Calculated properties

According to DFT (r2SCAN), an O atom (bonded to 1 In and 2 Ga; 2.80 Å from the defect) at an O vacancy holding one H (charge +1; as H on metal; the missing O was bonded to 2 Ga and 1 Zn; nearest metals Ga at 1.7 Å, Zn at 2.2 Å, Ga at 2.2 Å, Zn at 2.8 Å and Ga at 3.2 Å) in amorphous mixed oxide of indium, gallium and zinc in the atomic proportions 2:3:1 (remark: such values missed their lab check; a learned potential made the glass; includes a lasting rearrangement of the glass; the sign means little, as η is near 1) has a quadrupole coupling C_Q of ¹⁷O of -4.11 MHz and a field-gradient asymmetry η of 0.90.

According to DFT (r2SCAN), an O atom (bonded to 3 Ga; 2.82 Å from the defect) at an O vacancy (charge 0; the missing O was bonded to 2 Ga and 1 Zn; nearest metals Ga at 1.5 Å, Ga at 1.6 Å, Zn at 2.7 Å, Ga at 3.0 Å and Ga at 3.5 Å) in amorphous mixed oxide of indium, gallium and zinc in the atomic proportions 1:4:1 (remark: such values missed their lab check; a learned potential made the glass) has a quadrupole coupling C_Q of ¹⁷O of 6.28 MHz and a field-gradient asymmetry η of 0.05.

According to LAK on r2SCAN geometries, an O atom (bonded to 2 In and 2 Ga; 3.93 Å from the defect) at an O vacancy holding one H (charge +1; as H on metal; the missing O was bonded to 3 In and 1 Ga; nearest metals Ga at 2.0 Å, In at 2.1 Å, In at 2.2 Å, In at 2.4 Å and In at 3.6 Å) in amorphous In-Ga oxide (In:Ga = 3:1) (remark: such values missed their lab check; a learned potential made the glass) has a quadrupole coupling C_Q of ¹⁷O of 1.08 MHz.

According to LAK on r2SCAN geometries, an O atom (bonded to 3 In and 1 Ga at 1.94 to 2.34 Å) in amorphous oxide of In and Ga in the atomic ratio 2:1 (defect-free quenched configuration #8) (remark: such values missed their lab check; a learned potential made the glass) has a quadrupole coupling C_Q of ¹⁷O of -2.44 MHz.

According to LAK on r2SCAN geometries, an O atom (bonded to 4 Zn; 2.83 Å from the defect) at interstitial H (charge +1; as a hydroxyl; nearest metals Zn at 2.5 Å, In at 2.6 Å, Zn at 2.6 Å, Zn at 2.6 Å and In at 3.0 Å) in amorphous oxide of In and Zn in the atomic ratio 1:2 (remark: such values missed their lab check; a learned potential made the glass; includes a lasting rearrangement of the glass) has a quadrupole coupling C_Q of ¹⁷O of 1.70 MHz.

At the DFT (r2SCAN) level, an O atom (bonded to 3 In; 3.01 Å from the defect) at an O vacancy with one H 3.7 Å away (charge -1; as H on metal; the missing O was bonded to 3 In; the metals nearest to the vacant site are In at 1.9 Å, In at 2.0 Å, In at 2.4 Å, In at 2.7 Å and Zn at 4.0 Å) in amorphous oxide of In and Zn in the atomic ratio 5:1 (remark: such values missed their lab check; a learned potential made the glass; the structure isn't a minimum in HSE06; it may ionize in a larger cell; metals trap two of the electrons, and in HSE06 such forms are almost never as stable as charge +1) shows a quadrupole coupling C_Q of ¹⁷O of 4.29 MHz and a field-gradient asymmetry η of 0.22.

According to DFT (r2SCAN), an O atom (bonded to 2 In and 2 Zn; 3.15 Å from the defect) at an O vacancy with one H 2.1 Å away (charge -1; as H on metal; the missing O was bonded to 3 In and 1 Zn; the metals nearest to the vacant site are Zn at 1.7 Å, In at 1.7 Å, In at 2.1 Å, In at 2.6 Å and Zn at 3.6 Å) in amorphous mixed oxide of indium, gallium and zinc in the atomic proportions 2:1:2 (remark: such values missed their lab check; a learned potential made the glass; it may ionize in a larger cell; metals trap two of the electrons, and in HSE06 such forms are almost never as stable as charge +1) has a quadrupole coupling C_Q of ¹⁷O of -2.16 MHz and a field-gradient asymmetry η of 0.83.

According to LAK on r2SCAN geometries, an O atom (bonded to 3 In and 1 Zn; 3.36 Å from the defect) at an O vacancy holding one H (charge -1; as H on metal; the missing O was bonded to 2 In and 2 Zn; nearest metals Zn at 1.9 Å, In at 2.2 Å, In at 2.3 Å, Zn at 2.3 Å and Zn at 3.0 Å) in amorphous mixed oxide of indium, gallium and zinc in the atomic proportions 3:1:1 (remark: such values missed their lab check; a learned potential made the glass; it may ionize in a larger cell; metals trap two of the electrons, and in HSE06 such forms are almost never as stable as charge +1) has a quadrupole coupling C_Q of ¹⁷O of 1.83 MHz.

According to LAK on r2SCAN geometries, an O atom (bonded to 3 Ga at 1.81 to 2.25 Å) in amorphous Ga2O3 (defect-free, quenched sample 8) (remark: such values missed their lab check; a learned potential made the glass) has a quadrupole coupling C_Q of ¹⁷O of 5.24 MHz.

According to DFT (r2SCAN), an O atom (bonded to 2 Ga and 1 Zn; 2.34 Å from the defect) at an O vacancy (charge 0; the missing O was bonded to 3 Ga; nearest metals Ga at 1.2 Å, Ga at 1.7 Å, Ga at 2.6 Å, Ga at 3.1 Å and Ga at 3.1 Å) in amorphous oxide of Ga and Zn in the atomic ratio 5:1 (remark: such values missed their lab check; a learned potential made the glass; includes a lasting rearrangement of the glass) has a quadrupole coupling C_Q of ¹⁷O of 5.24 MHz and a field-gradient asymmetry η of 0.80.

At the DFT (r2SCAN) level, an O atom (bonded to 1 In and 3 Ga; 3.60 Å from the defect) at an O vacancy (charge +2; the missing O was bonded to 1 In and 2 Ga; nearest metals Ga at 2.2 Å, Ga at 2.4 Å, Ga at 2.8 Å, Ga at 2.8 Å and In at 2.9 Å) in amorphous oxide of In and Ga in the atomic ratio 1:5 (remark: such values missed their lab check; a learned potential made the glass) shows a quadrupole coupling C_Q of ¹⁷O of -1.78 MHz and a field-gradient asymmetry η of 0.22.

At the DFT (r2SCAN) level, an O atom (bonded to 2 In and 1 Ga; 3.58 Å from the defect) at an O vacancy with one H 4.1 Å away (charge -1; as H on metal; the missing O was bonded to 2 Ga and 1 Zn; the metals nearest to the vacant site are In at 2.0 Å, In at 2.1 Å, In at 2.4 Å, Ga at 2.8 Å and Ga at 3.5 Å) in a-InGaZnO<sub>4</sub> (remark: such values missed their lab check; a learned potential made the glass; it may ionize in a larger cell; metals trap two of the electrons, and in HSE06 such forms are almost never as stable as charge +1) shows a quadrupole coupling C_Q of ¹⁷O of 4.32 MHz and a field-gradient asymmetry η of 0.33.